Calculated properties

* Zr4AsTe5 in C2/m: DFT-r2SCAN surface energy of the most stable facet and termination 0.26 J/m², electron work function for the energetically most favorable surface orientation and termination 4.62 eV
* KCuHfS3 in Cmcm: DFT-r2SCAN volume per atom 21 Å^3/atom
* ScNiCu(011) surface in Cmcm, nonmagnetic calculation: DFT-r2SCAN surface energy γ 1.6 J/m²
* double perovskite NiMnIn2O6: r2SCAN+U net magnetization 0.5 μB/atom
* Al2GeTe in I-42d: the study of doping limits (r2SCAN, against HSE06's band edges) n-type pinning energy below the CBM 0.28 eV, p-type doping limit above the VBM 0.21 eV, minimum of the electron and hole doping limits 0.21 eV
* AgPtTe4 in P2/m: DFT-r2SCAN crystal density 8.43 g/cm3, ΔE vs. competing phases 39 meV per atom, E_coh 3.14 eV/atom, N(EF) 0.42 per eV per atom
* Ba7ScW8O32 in P1: DFT-PBEsol volume per atom 16 Å^3/atom
* Pd3Pb2P in Cmc21: DFT-r2SCAN calculated band gap 0.0 eV
* MgNb15C8 in Cm, nonmagnetic calculation: DFT-r2SCAN volume per atom 14 Å^3/atom
* BaAg(101) surface in Pnma: DFT-r2SCAN workfunction 2.2 eV
* TaNb3Se2 in P4mm: DFT-r2SCAN calculated band gap 0.0 eV
* covellite CuS in P63/mmc: DFT-r2SCAN crystal density 4.74 g/cm3, ΔE vs. competing phases 8 meV per atom, E_coh 3.70 eV/atom, N(EF) 0.28 per eV per atom; vs experiment: density 4.6 g/cm³ (288 to 298 K), cohesive energy 670.2 kJ/mol, or 3.473 eV per atom (298 K)
* Sc7W12TcO48 in P1: DFT-r2SCAN volume per atom 18 Å^3/atom
* La3HgO2 in P-3m1: DFT-r2SCAN ΔHf -2.1 eV/atom
* Sc3IrSi3(201) surface in Pnma: DFT-r2SCAN surface energy γ 1.7 J/m²
* Ruddlesden–Popper antiperovskite Li7O2Br3, neutral Li vacancy, under lithium-rich conditions: DFT-r2SCAN E_f 3.7 eV
* Ba2InNbO6 (barium indium niobate) in Fm-3m: DFT-HSE06 ΔHf -2.7 eV/atom
* SrAlSnH in P3m1: DFT-HSE06 calculated band gap 1.0 eV
* MgRuO4 in Cmmm: DFT-r2SCAN weighted surface energy of the Wulff shape 0.84 J/m², dominant facet family's share of the equilibrium crystal shape (ECS) area 26.7 %, flatness of the equilibrium crystal shape 1.03, elongation of the equilibrium crystal shape 1.04, ECS sphericity 0.93, 5 nm particle formation energy -1.477 eV/atom
* Sc5GeTe5 in C2/m: r2SCAN+rVV10 volume per atom 26 Å^3/atom
* α-SrCr2O4: DFT-HSE06 calculated minimum vertical gap between the valence and conduction bands 4.84 eV, crystal density 4.86 g/cm3, ΔE vs. competing phases -81 meV per atom
* VCo47Ga16 in Fmm2: DFT-r2SCAN net magnetization 1.2 μB/atom
* PdHg in P213, (110) surface: DFT-r2SCAN surface energy γ 0.9 J/m²
* GdTiO3 in Pnma, (100) surface: r2SCAN+U (remark: with the H2O split) adsorption energy for H2O bound to a cationic metal or metalloid centre -2.01 eV, E_ads(CO) − E_ads(H2O) on a metal or metalloid ion 0.82 eV